DFT results

BePH in No. 12 by r2SCAN+rVV10 => Vzz(Be) 0.128 ×10²¹ V/m², asymmetry parameter η of the Be EFG tensor 0.06, absolute value of eQV_zz/h at the beryllium nucleus 0.164 MHz, position of the highest-frequency peak in the beryllium NQR spectrum 0.082 MHz, Vzz(P) 6.15 ×10²¹ V/m², asymmetry parameter η of the P EFG tensor 0.00
Ti6MnAl3 in No. 11 by r²SCAN => maximum integrated spin magnetization within an atomic sphere 3.56 μ_B
NaAsTeO6 in No. 163 by r2SCAN shifted to the HSE06 gap => long-wavelength limit of the optical refractive index n∞ 1.79, ε∞ 3.19, RI at 589 nm 1.81, Δn(λ → ∞) 0.097, birefringence value (Δn) at λ = 589 nm 0.104, Abbe number Vd 45
LaNi2In2 in C2/m by r²SCAN => average Bader volume of La 23.1 Å^3, average Bader volume of Ni 16.2 Å^3, average Bader volume of In 23.6 Å^3
Mg4Pt2InGe in No. 187 by r²SCAN => E_f -0.60 eV atom⁻¹
Mg3NbPt12 in P4/mmm by r²SCAN => 400–700 nm absorption cross section per volume of a sphere in water in the small-particle limit 11 μm²/μm³, 700–1350 nm absorption cross section per volume of a sphere in water in the small-particle limit 3.4 μm²/μm³
In2BiTe in No. 166 by r2SCAN+rVV10 => interband contribution to ε2 at 3 eV 17, interband contribution to ε2 at 5 eV 5.6
Cs2HfCl8 in No. 12 by r2SCAN+rVV10 => cesium 5p occupation number per atom 6.0, occupied Cs 5p band centre relative to the VBM -6.05 eV, hafnium 5d occupation number per atom 2.4, chlorine 3p occupation number per atom 5.4, occupied Cl 3p band centre relative to the VBM -1.50 eV
ScTiP in No. 62 by r²SCAN => density of states at the Fermi level 0.46 per eV per atom
Cd2InPaO6 in R3 by r²SCAN => volume 13.9 Å³/atom
GaPSe2S2 in No. 16 by r2SCAN+rVV10 => incompressibility K 11.5 GPa
Cs2TiSnO4 in Pmmn by r²SCAN => average Bader charge of Cs 0.82 e, average Bader charge of Ti 2.18 e, average Bader charge of Sn 1.36 e, average Bader charge of O -1.30 e
GeS in No. 87 by r2SCAN+rVV10 => linear pressure coefficient of Eg -150 meV/GPa, theoretical hydrostatic deformation potential of the gap (dE_g/dlnV) 3.00 eV, theoretical volume deformation potential of the minimum direct band gap 2.45 eV, incompressibility K 20.1 GPa; vs lab value: GeS (alpha-SnS type, Pnma): bulk modulus 40.7 GPa
Sr2AuP in No. 166 by r2SCAN+rVV10 shifted to the HSE06 gap => RI at 589 nm (polarization ⊥ c) 3.50, refractive index along the c axis at 589 nm 3.69
Ti3Ni2Ir2 in No. 12 by r²SCAN => mean interband ε″ (800–2500 nm) 45
In2TiO3 in No. 62 by r2SCAN+U => shear modulus G 18.2 GPa, E 46.6 GPa, Poisson's ratio ν 0.28, theoretical density 5.04 g/cc, incompressibility K 34.0 GPa, universal anisotropy index (5G_V/GR + KV/KR − 6) 0.14